Task: estimate the DFT (r2SCAN) result for AgGa3As2Se2 in P-4m2, no. 115.
Answer: bulk modulus 64 GPa

Task: estimate the DFT (r2SCAN) result for LiMgGe3N5 in P21 (no spin).
Answer: density 4.70 g/cm³ and cohesive energy 4.44 eV/atom

Q: What does DFT (r2SCAN) give for Hf2V5Ni3 in P21/m?
A: The density is 9.29 g/cm³, the energy above competing phases is 34 meV/atom, the cohesive energy is 5.24 eV/atom and the states at Fermi level is 0.80 per eV per atom.

Q: What does DFT (r2SCAN) give for BaPdAl2O5 in C2?
A: The density is 4.81 g/cm³, the energy above competing phases is 67 meV/atom and the cohesive energy is 5.71 eV/atom.